DFT results

At the vdW-DF3-opt1 level, RhGeO4 (Cmmm) shows a density of states within about 0.2 eV of the Fermi level of 0.483 states/eV per atom.
At the HISS+SOC level, a thin film exposing the (10-10) face of BaO (~8 Å thick, outermost Ba replaced by Pb) shows an electron affinity of 3.05 eV.
According to r2SCAN, a neutral Pt vacancy in CaPt3Al2 (P6/mmm) (36-atom cell) has a density of states within about 0.4 eV of the Fermi level of 0.294 states/eV per atom.
At the rVV10 level, P substituting for S (site 1 of 2) in Ge4SSe3 (Pm) (1 in 4) shows a substitution energy of 1.70 eV.
At the vdW-DF3-opt2 level, the (0001) face of rhombohedral CuAg4S2 (R-3m, No. 166) (film 21.3 angstroms in thickness) shows a density of states within about 0.2 eV of the Fermi level of 0.389 states/eV per atom.
According to HSE06, a neutral F interstitial defect in rhombohedral ordered Ba0.8Sr0.2Te (R-3m, No. 166) (30 atoms per supercell) has a calculated gap between filled and empty levels of 0.000 eV.
According to optPBE-vdW, Ba4Ag8SnBiAs6 (I-42m) (remark: doubtful) has a density of states within about 0.4 eV of the Fermi level of 0.327 states/eV per atom.
According to PBEsol, a P atom occupying an O lattice site (next to 2 Al and 2 Mg) in orthorhombic Al2MgO4 (Cmcm, No. 63) (on 1 of 40 sublattice sites) has a net spin moment of the cell of 1 μB and a largest spin moment on one atom of 0.379 μB.
At the LDA level, the (10-10) face of hexagonal Ru2Cr (P6_3/mmc, No. 194) (film 3.6 angstroms in thickness) shows a work function of 4.17 eV.
According to LDA, a neutral vacant Se site (next to 3 Hf) in monoclinic SnHf2Se6 (C2/m, No. 12) (relative to the pure elements, supercell of 27 atoms) (remark: doubtful: it includes the strain energy of another functional's geometry) has a defect formation energy of 2.14 eV.
At the AM05 level, cubic ordered KI0.25Cl0.75 (Pm-3m, No. 221) shows a volume of 36.3 Å³ per atom.
According to PBEsol, GdAlO3 (R-3c) has a lattice constant a of 5.284 Å and a lattice constant c of 12.69 Å.
According to SG4, a neutral vacant F site in cubic AgKFr2F6 (Fm-3m, No. 225) (relative to the pure elements, supercell of 30 atoms) (remark: doubtful: it includes the strain energy of another functional's geometry) has a defect formation energy of 1.38 eV.
According to HSEsol, Co substituting for Fe (site 2 of 3) in Li4NbFe3O12 (P2) (1 in 6) (remark: not the ground state) has a calculated gap between filled and empty levels of 1.054 eV, a net spin moment of the cell of 17 μB and a largest spin moment on one atom of 2.714 μB.
According to DD-RSH-CAM+SOC, Lu8O8H3F5 (R3m) has a calculated band gap of 7.29 eV.
According to PBEsol, Co2PtNi9 (P-3m1) has a bulk modulus of 236 GPa.
According to r²SCAN+D4, a neutral vacant O site (site 3 of 4) in triclinic Zn2CuP2O8 (P-1, No. 2) (26 atoms per supercell) has a net spin moment of the cell of 2 μB and a largest spin moment on one atom of 0.696 μB.
According to r2SCAN, neutral antisite Sb on the P sublattice in monoclinic Sc6AsP2Sb3 (C2/m, No. 12) (36 atoms per supercell) has a mean outward shift of the defect site's first shell of neighbours of 0.145 Å and a largest shift of a host atom of 0.161 Å.
At the MGGAC level, the (11-20) face of trigonal Sn2Ge3C (P3m1, No. 156) (film 7.9 angstroms in thickness) shows an ionization potential of 4.76 eV.
At the PBEsol level, a neutral vacant Pd site in rhombohedral ZrPdF6 (R-3, No. 148) (relative to the pure elements, supercell of 32 atoms) shows a defect formation energy of 0.84 eV.
According to HSE06, Re substituting for In in orthorhombic LaInO3 (Pnma) (25% Re) (remark: doubtful: two programs disagree under PBEsol) has a largest spin moment on one atom of 1.224 μB.
At the r2SCAN level, the (10-10) surface of CdCo2F6 (P-31m) (13.4 Å film) (remark: doubtful: the cell isn't fully relaxed) shows an electron affinity of 3.94 eV.
At the HSEsol level, the (11-20) face of rhombohedral PdCo4 (R-3m, No. 166) (film 5.1 angstroms in thickness) (remark: doubtful: the cells may be in different spin or electronic states, so their differences needn't come from the stated change) shows a density of states within about 0.2 eV of the Fermi level of 0.164 states/eV per atom, a spin polarisation near the Fermi level of 41.18 % and a largest spin moment on one atom of 2.262 μB.
According to LDA, the (100) face of cubic Ga4Cu4Ca3 (I-43m, No. 217) (film 11.2 angstroms in thickness) has a work function of 4.40 eV.
At the HSE06 level, the (001) surface of CaNiIn2 (Cmcm) (15.0 Å film) (remark: doubtful: it includes the strain energy of another functional's geometry) shows a surface energy of 1.20 J/m².
According to HSE06, a thin film exposing the (110) face of CuPdHf (~7 Å thick, outermost Cu replaced by Mn) has a net moment of 0.93 μB per atom.
According to r²SCAN+rVV10, the (001) surface of RbTiSe2 (C2/c) (5.5 Å film) has a net moment of 0.25 μB per atom.
According to HSE06, the (100) surface of TiRhCu2 (I4/mmm) (7.1 Å film) has a work function of 4.25 eV.
At the PBEsol level, orthorhombic CuYSrSTe2 (Cmcm, No. 63) shows a volume of 25.3 Å³ per atom.
According to HSE06+D3, an atomically thin sheet of monoclinic ordered Sn0.5Ge0.5S0.75Se1.25 (Pm, No. 6) (1-layer) has a calculated band gap of 1.15 eV.
At the r2SCAN level, a neutral vacant Au site in hexagonal AuAgBa2As2 (P-6m2, No. 187) (24 atoms per supercell) shows a mean outward shift of the defect site's first shell of neighbours of 0.009 Å and a largest shift of a host atom of 0.061 Å.
According to PBEsol, the (11-20) face of rhombohedral AlZr6O (R-3, No. 148) (film 12.5 angstroms in thickness) has a surface energy of 2.05 J/m².